LaYCu2O6 (space group R32) was studied in HSE06 (remark: doubtful: the cell and its end members may not have kept one structure), where its enthalpy of mixing ΔH_mix from the R-3c end members LaCuO3 and YCuO3 equals 10.61 meV atom⁻¹.